DFT results

Crystal  Symmetry  Case  Functional  Remark  Result
Ag2Zn2Sn  P4/mbm  (100) surface, 11.8 Å film  HSE12s  doubtful: it includes the strain energy of another functional's geometry  surface formation energy 0.44 J m⁻²
Cd2Zn2Se3Te  Pm, no. 6  neutral Li at an interstitial site (Li_i), 32 atoms/cell  PBEsol  -  computed largest gap near EF 0.660 eV; computed energy of the lowest unoccupied state relative to the highest occupied state 0.000 eV
Co2AgZn9  P4/mmm, no. 123  -  r²SCAN  -  density of states N(E) averaged over approximately EF ± 0.4 eV 0.416 states/eV per atom
Zr2InGa2  P4/mbm  Pb substituting for Ga, 1 in 12  HSE06  -  density of states N(E) averaged over approximately EF ± 0.4 eV 0.400 states/eV per atom
Pt2Au  P-3m1, no. 164  (0001) facet, 7.0 Å thick  HSE06  doubtful: it includes the strain energy of another functional's geometry  surface formation energy 1.42 J m⁻²
Pd3Ni4  R3m, no. 160  -  PBEsol+DMFT  -  maximum dynamically screened moment of a d shell in the paramagnetic state 0.687 μ_B; maximum instantaneous local moment of a d shell 1.069 μ_B
CoPd3  I4/mmm, no. 139  (100) facet, 3.8 Å thick  MEAM (force field)  -  surface formation energy 1.86 J m⁻²
BeZnTe2  Pna21  -  rSCAN  -  mh* (harmonic average over directions) 0.340 m0
In2MnZr2S6  C2/m, no. 12  (010) facet, 16.3 Å thick  PBEsol+DMFT  not the ground state  maximum dynamically screened moment of a d shell in the paramagnetic state 4.743 μ_B; maximum instantaneous local moment of a d shell 4.771 μ_B
SrMg2Cu2Sn2  R-3m, no. 166  -  PET-MAD-S 1.6 (machine-learned potential)  -  modulus of rigidity (Hill average) 33.66 GPa; polycrystalline Young's modulus (Hill) 82.70 GPa; C11 119.2 GPa; C12 25.49 GPa; C13 21.40 GPa; C33 87.35 GPa
Ba2Rh  P42/mnm, no. 136  (101) facet, 7.7 Å thick  r²SCAN  -  WF 1.98 eV
Ca4IrO6  R-3c, no. 167  substitutional Mo on the Ir site (Mo_Ir), 1 in every 4 substituted  LDA  doubtful: it includes the strain energy of another functional's geometry  substitution energy -4.05 eV
Zr4BN3  Pm-3m, no. 221  neutral N vacancy (V_N), 32 atoms/cell  PBEsol  -  density of states N(E) averaged over approximately EF ± 0.4 eV 0.297 states/eV per atom
TaTiMo2Al12  Fmmm, no. 69  substitutional Ga on the Al site (Ga_Al) (next to 8 Al and 4 Mo), 1 in every 24 substituted  PBEsol  -  substitution energy 0.17 eV
Na3Mg2BiO6  C2/m, no. 12  substitutional Ca on the Na site (Ca_Na) (site 1 of 2), 1 in every 12 substituted  HSE06  -  computed energy of the lowest unoccupied state relative to the highest occupied state 0.000 eV
BaSr2Sc2O6  I4/mmm  (101) surface, 12.0 Å film  rigid-ion Morse (force field)  -  surface formation energy 0.71 J m⁻²
plutonium ditelluride  P4/nmm, no. 129  neutral Pu vacancy (V_Pu), 24 atoms/cell  r²SCAN  doubtful: the cell isn't fully relaxed  density of states N(E) averaged over approximately EF ± 0.4 eV 0.783 states/eV per atom; spin polarization around the Fermi energy 73.24 %; total magnetization of the cell 34.34 μ_B; maximum site-projected spin moment 4.990 μ_B
Sc5N4  R-3m, no. 166  substitutional P on the N site (P_N) (site 1 of 2), 25% P substitution  LDA  -  density of states N(E) averaged over approximately EF ± 0.4 eV 0.382 states/eV per atom
MnFe2Sn  R-3m, no. 166  -  BEEF-vdW  doubtful  density of states N(E) averaged over approximately EF ± 0.4 eV 0.936 states/eV per atom; maximum site-projected spin moment 2.769 μ_B
RhPtGe2  Pmn21, no. 31  (010) facet, 5.5 Å thick  PBEsol  -  WF 4.85 eV
CaCoMnGe2  I-4m2  (100) surface, 5.9 Å film  HSE06  -  computed energy band gap 0.00 eV
LaFI2  -  substitutional Y on the La site (Y_La) in a sheet, 1 in every 9 substituted  r²SCAN+rVV10  -  ionization energy 6.76 eV
W2Ru3Ir3  P-6m2, no. 187  neutral W on the Ru site (W_Ru), 24 atoms/cell  r²SCAN  -  density of states N(E) averaged over approximately EF ± 0.4 eV 0.588 states/eV per atom
RhPt2  I41/amd, no. 141  (001) facet, 5.8 Å thick  r²SCAN  -  mean nearest-neighbour (NN) spacing 2.709 angstrom; separation of the film's two opposite outermost atomic planes 3.769 angstrom; minimum nearest-neighbour distance 2.708 angstrom
Ti3AlN2  P63/mmc, no. 194  neutral Al vacancy (V_Al), vs. pure elements, 48 atoms/cell  PBEsol  -  defect formation enthalpy ΔHf 3.39 eV
Sc2Ir6B  Fm-3m, no. 225  substitutional Ti on the Sc site (Ti_Sc), 1 in every 8 substituted  r²SCAN  -  substitution energy 0.08 eV
Ga5AlSb6  Pmm2  In substituting for Ga (site 2 of 3), 1 in 10  HSE06  -  substitution energy 0.14 eV
RbKSb2S4  C2, no. 5  (100) facet, 15.2 Å thick  HSE06  -  computed energy band gap 2.49 eV
Cs2SiH6  Fm-3m, no. 225  -  HSE06  -  lattice parameter along the a axis 8.543 angstrom; theoretical density 3.195 g/cm^3; mean nearest-neighbour (NN) spacing 1.932 angstrom; minimum nearest-neighbour distance 1.608 angstrom
HfMn4In  F-43m, no. 216  neutral In on the Hf site (In_Hf), vs. pure elements, 24 atoms/cell  HSE06  doubtful: it includes the strain energy of another functional's geometry  defect formation enthalpy ΔHf 1.15 eV
ordered W0.75Mo0.25S2  P-6m2, no. 187  neutral S on the Mo site (S_Mo), 48 atoms/cell  CAM-B3LYP  -  computed energy of the lowest unoccupied state relative to the highest occupied state 3.188 eV
Mg5Zn  R32  Hg substituting for Zn, 1 in 8  WC  doubtful: it includes the strain energy of another functional's geometry  substitution energy -1.17 eV